Simulation summary

Crystal  System  Method  Remark  Result
amorphous In-Ga-Zn oxide (In:Ga:Zn = 4:1:1)  In atom (bonded to 5 O; 2.58 Å from the defect) at interstitial H (charge -1; as a hydroxyl; nearest metals In at 2.4 Å, Ga at 2.5 Å, In at 2.5 Å, In at 2.6 Å and Zn at 2.7 Å)  r2SCAN meta-GGA  such values missed their lab check, which had only other elements; a learned potential made the glass; it may ionize in a larger cell; metals trap two of the electrons, and in HSE06 such forms are almost never as stable as charge +1; includes a lasting rearrangement of the glass  ¹¹⁵In C_Q -185 MHz; ηQ 0.14
amorphous In-Ga-Zn oxide (In:Ga:Zn = 3:2:1)  In atom (bonded to 5 O; 3.86 Å from the defect) at an O vacancy (charge +2; the missing O was bonded to 1 In and 2 Ga; nearest metals In at 1.9 Å, Ga at 2.2 Å, Ga at 2.7 Å, Ga at 3.4 Å and Ga at 3.5 Å)  HSE06 on r²SCAN geometries  such values missed their lab check, which had only other elements; a learned potential made the glass; includes a lasting rearrangement of the glass  ¹¹⁵In C_Q 282 MHz
amorphous In-Ga-Zn oxide (In:Ga:Zn = 5:1:3)  In atom (bonded to 5 O; 2.75 Å from the defect) at interstitial H (charge +1; as a hydroxyl; nearest metals Zn at 2.3 Å, Zn at 2.4 Å, Zn at 2.6 Å, In at 2.8 Å and Zn at 3.0 Å)  HSE06 on r²SCAN geometries  such values missed their lab check, which had only other elements; a learned potential made the glass  ¹¹⁵In C_Q 194 MHz
amorphous oxide with a metal composition of In:Ga:Zn = 1:2:1  In atom (bonded to 5 O at 2.01 to 2.27 Å), defect-free, melt-quenched sample 6  HSE06 on r²SCAN geometries  such values missed their lab check, which had only other elements; a learned potential made the glass  ¹¹⁵In C_Q -164 MHz
amorphous In2O3  In atom (neighbours O at 2.08, 2.14, 2.26, 2.29 and 2.32 Å; H at 1.85 Å; nearest metal In at 3.04 Å; 1.85 Å from the defect) at an O vacancy holding one H (charge -1; as H on metal; the missing O was bonded to 4 In; nearest metals In at 1.9 Å, In at 2.2 Å, In at 2.4 Å, In at 2.4 Å and In at 3.4 Å)  r2SCAN meta-GGA  such values missed their lab check, which had only other elements; a learned potential made the glass; it may ionize in a larger cell; metals trap two of the electrons, and in HSE06 such forms are almost never as stable as charge +1; includes a lasting rearrangement of the glass  ¹¹⁵In C_Q -276 MHz; ηQ 0.56
amorphous oxide of In and Zn in the atomic ratio 2:1  In atom (with a share of the trapped electrons; neighbours O at 2.16, 2.17 and 2.19 Å; H at 1.91 Å; nearest metal In at 2.91 Å; 1.56 Å from the defect) at an O vacancy with one H 2.5 Å away (charge -1; as H on metal; the missing O was bonded to 4 In; the metals nearest to the vacant site are In at 1.6 Å, In at 1.9 Å, In at 2.4 Å, In at 2.6 Å and Zn at 3.6 Å)  LAK on r²SCAN geometries  such values missed their lab check, which had only other elements; a learned potential made the glass; it may ionize in a larger cell; metals trap two of the electrons, and in HSE06 such forms are almost never as stable as charge +1  ¹¹⁵In C_Q 171 MHz; ηQ 0.42
amorphous oxide of In and Zn in the atomic ratio 1:2  In atom (bonded to 6 O; 3.79 Å from the defect) at interstitial H (charge +1; as a hydroxyl; nearest metals Zn at 2.4 Å, Zn at 2.5 Å, Zn at 2.5 Å, In at 2.6 Å and Zn at 2.6 Å)  r2SCAN meta-GGA  such values missed their lab check, which had only other elements; a learned potential made the glass; the sign means little, as η is near 1  ¹¹⁵In C_Q 100 MHz; ηQ 0.97
amorphous oxide with a metal composition of In:Ga:Zn = 2:1:3  In atom (bonded to 5 O; to 6 O without the defect; 2.04 Å from the defect) at an O vacancy (charge 0; the missing O was bonded to 1 In, 1 Ga and 2 Zn; nearest metals Zn at 1.6 Å, Zn at 1.6 Å, In at 2.0 Å, Ga at 2.3 Å and Zn at 3.3 Å)  HSE06 on r²SCAN geometries  such values missed their lab check, which had only other elements; a learned potential made the glass  ¹¹⁵In C_Q 276 MHz
amorphous oxide of In and Ga in the atomic ratio 1:5  In atom (bonded to 6 O; to 5 O without the defect; 3.28 Å from the defect) at an O vacancy holding one H (charge +1; as H on metal; the missing O was bonded to 1 In and 2 Ga; nearest metals Ga at 1.7 Å, In at 2.1 Å, Ga at 2.3 Å, Ga at 3.2 Å and Ga at 3.4 Å)  r2SCAN meta-GGA  such values missed their lab check, which had only other elements; a learned potential made the glass  ¹¹⁵In C_Q 150 MHz; ηQ 0.80
amorphous oxide of In and Ga in the atomic ratio 1:2  In atom (bonded to 5 O; 2.71 Å from the defect) at interstitial H (charge +1; as a hydroxyl; nearest metals Ga at 2.4 Å, In at 2.6 Å, In at 2.7 Å, In at 3.0 Å and Ga at 3.1 Å)  HSE06 on r²SCAN geometries  such values missed their lab check, which had only other elements; a learned potential made the glass  ¹¹⁵In C_Q 208 MHz
amorphous oxide of In and Zn in the atomic ratio 1:1  In atom (bonded to 5 O and 1 H; to 6 O without the defect; 1.90 Å from the defect) at an O vacancy with one H 2.0 Å away (charge -1; as H on metal; the missing O was bonded to 3 In and 1 Zn; the metals nearest to the vacant site are Zn at 1.5 Å, In at 2.0 Å, In at 2.3 Å, In at 2.8 Å and In at 3.0 Å)  r2SCAN meta-GGA  such values missed their lab check, which had only other elements; a learned potential made the glass; it may ionize in a larger cell; metals trap two of the electrons, and in HSE06 such forms are almost never as stable as charge +1  ¹¹⁵In C_Q -221 MHz; ηQ 0.50
amorphous oxide of In and Ga in the atomic ratio 3:1  In atom (bonded to 5 O at 2.04 to 2.22 Å), defect-free, melt-quenched sample 5  HSE06 on r²SCAN geometries  such values missed their lab check, which had only other elements; a learned potential made the glass  ¹¹⁵In C_Q 293 MHz